First-principles data

r2SCAN+rVV10 predicts that a Si atom (bonded to 3 H, and to 2 Ti of the surface) of intact adsorbed SiH3 on clean TiN(100) slab (at a coverage of 0.86/nm²) has a shortest bond length Si-H of 1.51 Å, a longest bond length Si-H of 1.57 Å, a shortest bond length Si-Ti (to the surface) of 2.64 Å, a longest bond length Si-Ti (to the surface) of 3.03 Å and a height above the adsorbate-free surface's top heavy atom of 2.4 Å.